Simulation summary

PBE0@PBE gives the (010) surface of TaNbO5 [Cm] (5.8 Å film) a computed energy band gap of 5.16 eV. DFT (LDA) predicts that a (11-20) slab of wurtzite magnesium telluride (4.6 Å thick) has an electron affinity χ of 3.23 eV. DFT-PBE predicts that Pd on the Ni site (PdNi) (site 2 of 2) in IrPtNi2Si4 [No. 6] (25% Pd-doped, at a (100) biaxial strain of -1% (ordered structure's axes)) has a unit cell dimension a of 5.474 Å, a b lattice parameter of 3.459 Å, a c of 5.816 Å, a mean distance between the dopant and its 10 nearest neighbours of 2.642 Å and a ΔV/V (per-atom volumes) of 1.670 %. DFT-PBEsol predicts that a (001) slab of tin ditelluride (SnTe2) [No. 205] (7.5 Å thick) has an ionization energy of 4.33 eV. HSE06@PBE gives a (100) slab of Ga3P2As [No. 119] (3.9 Å thick) a computed min. direct gap of 2.529 eV. DFT-PBE predicts that a (100) slab of Ni2CuSn [No. 40] (6.5 Å thick) has a mean nearest-neighbor separation of 2.575 Å, a height difference between the highest and lowest nuclei in the film of 4.711 Å and a shortest nearest-neighbor distance of 2.524 Å. DFT-PBEsol gives a (001) slab of B20 nickel monosilicide (11.2 Å thick) a work function φ of 4.78 eV. Measurements on NiSi (Pnma) find a work function of 4.84 eV (approximate value). DFT-HSE06 gives OsRu3GeSn3 [No. 1] (remark: doubtful: it includes the strain energy of another functional's geometry) an energy relative to the composition-weighted average of Ru4GeSn3 and Os4GeSn3 in their R3 forms of -4.253 meV atom⁻¹. revTPSS gives a neutral C vacancy defect (VC) in Ti3CN2 [No. 11] (24-atom cell, μi = μi(pure element)) (remark: doubtful: it includes the strain energy of another functional's geometry) a defect formation enthalpy ΔHf of 1.28 eV. PET-OMAD-S+D3(BJ) (machine-learned potential) gives Cd3Hg2SeTe4 [I-4m2] an elastic stiffness constant C44 of 16.62 GPa, a Poisson's ratio (Voigt–Reuss–Hill average) of 0.394, a polycrystalline P-wave velocity of 2.993 km/s, a S-wave velocity of the polycrystalline material of 1.250 km/s and an elastic-constant Debye temperature TD of 132.8 K. DFT-r2SCAN predicts that ordered W0.5Mo0.5Ru3 [No. 187] has an electronic DOS in a window of about ±0.4 eV centered on the Fermi energy of 0.969 states/eV per atom. DFT-r2SCAN gives a (100) slab of ordered In0.8Al0.2As [No. 119] (4.3 Å thick) a computed min. direct gap of 1.822 eV. DFT-PBEsol predicts that a neutral Ag vacancy defect (VAg) (10-fold site) in monoclinic silver telluride (Ag-rich limit, 24-atom supercell) has a defect formation enthalpy ΔHf of 0.30 eV. DFT-PBEsol predicts that LuZrPtAu3 [Cm] has a computed energy band gap of 0.00 eV. DFT-PBEsol gives the (10-10) surface of L11 NiCu [R-3m] (5.0 Å film) an electronic DOS in a window of about ±0.2 eV centered on the Fermi energy of 1.119 states/eV per atom, a spin polarization near the Fermi level of -60.35 % and a maximum spin magnetic moment on a single atom of 0.601 μ_B. DFT-PBEsol gives NiAgAl3 [No. 156] an electronic DOS in a window of about ±0.4 eV centered on the Fermi energy of 0.212 states/eV per atom and an energy relative to the composition-weighted average of Ag2Al3 and Ni2Al3 in their P-3m1 forms of -13.64 meV atom⁻¹.